With DFT (r2SCAN), we obtain for a (011)-oriented orthorhombic Ca2 Pt1 Rh1 Zn1 surface (Imm2, No. 44) (terminated by half a plane of Zn, with Rh beneath) a work function of 3.57 eV.